the reaction IrCl3* + SiH3* → IrCl2* + SiH3Cl* on Si-terminated IrSi(011) (axes b < a < c)
functional: optB88-vdW//rev-vdW-DF2
remark: the same calculation in rev-vdW-DF2 missed its lab check; a bond is so stretched that an adsorbate may be little more than its pieces; the path may rise further; the path may not begin at the reactant's pose; only an estimate, as no saddle converged; the top lies below the separated reactants or products
Ea relative to separately adsorbed reactants: -0.02 eV

F_Si in NiSi(010) (Ni/Si-terminated, site depth 3.3 Å), b < a < c setting
functional: rev-vdW-DF2
remark: this method missed its lab check on pure metals; run without spin, though it may be magnetic
E_sub (F from HF(g) − ½H2(g), Si to Si(s)): 2.69 eV
energy change on moving the impurity to this site from an equivalent site 5.0 Å below the surface: -0.03 eV

(110)-oriented silicon with hydrogen surface termination outside the reaction site, band of the scissor of SiH2 bonded to C and Si (one mode per cell) at the reacting site after the step SiH3CH3(g) → SiH2CH3* + H* (at two bonded surface atoms (bare Si and bare Si)), cell area 1.3 nm²
functional: DFT-PBEsol
remark: not checked against measurements; the product may have lower forms
surface-normal component of the infrared intensity per cell: 1.2 km/mol

zinc-blende SiC, point defect N_C, [defect] = 1×10²⁰ cm⁻³, q = +1, ignoring scattering from mobile carriers
functional: r²SCAN + T-matrix and Boltzmann transport
remark: this method missed its lab check on dopants that give free carriers; the defect's scattering is probably a little low; the change in the bonds probably reaches beyond the atoms calculated
kL (T = 300 K, boundary scattering length 20 nm): 37.1 W/mK
kL (T = 300 K, boundary scattering length 100 nm): 110 W/mK
kL (T = 300 K, boundary scattering length 1000 nm): 266 W/mK

TiO2 (rutile phase, 8-f.u. supercell, 1 Ti replaced with Si), C2 phase under (110) epitaxial strain of +2%, referred to ideal rutile axes a ≤ b
functional: r²SCAN+rVV10
remark: not checked against measurements; functionals disagree on how polar it is; for one orientation of the dopants; undoped rutile TiO2 comes out much too soft; includes local shifts around the defects
mean Ti polar displacement along the a axis: 0.018 Å
b component of the average Ti polar displacement: 0.018 Å
average Ti polar off-centering along c: 0.000 Å

H-atom loss on electron ionization of gaseous RuH2(CO) (products: RuH(CO)⁺ + H + 2 e⁻)
functional: ωB97M-V//ωB97X-D3(BJ)
remark: not checked against measurements
thermochemical threshold at 0 K: 10.73 eV

*AlClF2 → *AlClF + *F on the Al/Ni-terminated NiAl(110) facet
functional: r²SCAN+rVV10//rev-vdW-DF2
remark: this method puts whole depositions too far uphill
reaction energy for separately adsorbed reactants and products: 0.78 eV

gas-phase reaction SiCl2(OH)2 → SiCl(OH)2 + Cl
functional: ωB97M-V//PBE0-D3(BJ)
bond dissociation energy at 298 K (as an enthalpy): 487.4 kJ/mol
Gibbs free energy of reaction at 298 K and 1 bar: 444 kJ/mol
Gibbs free energy of reaction at 500 K and 1 bar: 414 kJ/mol
Gibbs free energy of reaction at 700 K and 1 bar: 385 kJ/mol

amorphous In-Ga-Zn oxide (In:Ga:Zn = 4:2:3), O atom (bonded to 1 Ga and 3 Zn at 1.86 to 2.22 Å), defect-free, quenched sample 2
functional: LAK on r²SCAN geometries
remark: such values missed their lab check; a learned potential made the glass
oxygen-17 quadrupolar coupling C_Q: 3.13 MHz

initially bare Al(110), after adsorbing 8.9 I per nm², reaction 1/2 I2(g) → I(surface), 0.90 nm² cell
functional: r²SCAN+rVV10
remark: this method missed its lab check; a rebuilt layer, which a real surface needn't reach
mean differential reaction energy over the range from zero to this coverage: -1.54 eV
mean ΔE_rxn from 6.7 nm⁻² up to this coverage: -1.26 eV

rutile SnO2 (space group P4_2/mnm), V_Sn-F_O complex, charge -2, spin 1/2, about C1 symmetry, nucleus: Sn with 6 O at 2.03 to 2.07 Å, 3.95 Å from the atom with the most spin
functional: DD-PBE0 on HSE06 geometries
remark: the isotropic part lacks core polarization
Fermi contact term of the ¹¹⁹Sn hyperfine interaction: 21.2 MHz
A_dip(¹¹⁹Sn) (A∥ = A_iso + 2A_dip): -0.30 MHz

reaction Ta((CH3)3CN)(N(CH3)2)2* → Ta(N(CH3)2)2* + (CH3)3CN* on N-terminated ε-TaN(10-11)
functional: optB88-vdW//rev-vdW-DF2
remark: this method puts whole depositions too far uphill
reaction energy for separately adsorbed reactants and products: 0.09 eV

monoclinic HfO2 (space group P2_1/c), point defect Rh_Hf, N↑ − N↓ equivalent to 2 μB at q = +1 and 1 μB at q = 0
functional: DFT (r2SCAN)
remark: the spin is unsure; the host also self-traps holes; such barriers missed their lab check, and real ones can be far lower
ΔEb for hole capture, q = 0 (classical, from potential energy curves along the configuration coordinate): 0.00 eV
ΔEb for h⁺ capture (Marcus), initial charge state 0: 0.00 eV

TiN (space group Fm-3m), open step along [11-2] on the N-ended (111) surface, unreconstructed, one layer high, from the vicinal (375) surface with terraces 7.4 Å wide, second lowest-energy edge termination in PBEsol at midway chemical potentials, whose least coordinated atom is N with 2 neighbours, stoichiometric, for the N atom with 2 neighbours within 2.53 Å
functional: DFT-PBEsol
outward displacement from the bulk position normal to the vicinal surface: -0.19 Å
mean signed deviation of bond lengths from their bulk values: -14.9 %

ZnMe2 adsorbed on Ru(0001), with a full layer of H in fcc hollows, adsorbed without dissociation, 0.99/nm²
functional: r²SCAN+rVV10
adsorption-induced deformation energy of the surface: 0.00 eV
distortion energy of the adsorbate, E_dist,ads: 0.01 eV
interaction energy of the deformed adsorbate and surface: -0.46 eV
non-local van der Waals contribution to the adsorption energy: -0.31 eV

silanol-terminated SiO2 (α-cristobalite, (101) face) with 4.9 single ≡Si–OH sites per nm², Hf atom (in C6H17HfN2; bonded to H and 2 N, and to 2 O of the surface) of the adsorbed product of the step O-Hf(NEtMe)3* + H2 → O-HfH(NEtMe)2* + HNEtMe (earlier: Hf(NEtMe)4 binds at O-H and loses NEtMe as HNEtMe), surface coverage 0.61 nm⁻²
functional: PBEsol ΔSCF on r²SCAN+rVV10 geometries
remark: not checked against measurements; the product may have lower forms; less sure for a transition metal in a compound
Hf 4f7/2 core-level shift (CLS) referenced to Hf coordinated by 4 N in the free Hf(NEtMe)4 molecule: 0.80 eV